Simulation summary

| Crystal | Case | Method | Remark | Initial-state Ga 1s binding-energy shift (relative to its element's mean in the defect-free film) [eV] | Initial-state Ga 1s binding-energy shift (relative to the same atom without the defect) [eV] |
|---|---|---|---|---|---|
| a-In–Ga–Zn–O with cation ratio In:Ga:Zn = 1:3:2 | Ga atom (bonded to 4 O; 3.98 Å from the defect) at an O vacancy (charge 0; the missing O was bonded to 3 Ga; nearest metals Ga at 1.6 Å, Ga at 2.5 Å, Zn at 2.6 Å, Ga at 2.6 Å and Ga at 3.3 Å) | r²SCAN | not checked against measurements; a learned potential made the glass; with the core hole its sign may differ | -0.12 | -0.17 |
| amorphous In-Ga-Zn oxide (In:Ga:Zn = 5:1:6) | Ga atom (bonded to 4 O; 3.80 Å from the defect) at an O vacancy holding two H (charge +2; as one H on metal and a hydroxyl; the missing O was bonded to 4 Zn; nearest metals Zn at 1.9 Å, Zn at 1.9 Å, Zn at 2.0 Å, Zn at 2.0 Å and Ga at 3.6 Å) | r²SCAN | not checked against measurements; a learned potential made the glass; without the cell's charged background, about 0.2 eV higher per unit of positive charge; with the core hole its sign may differ | 0.49 | 0.10 |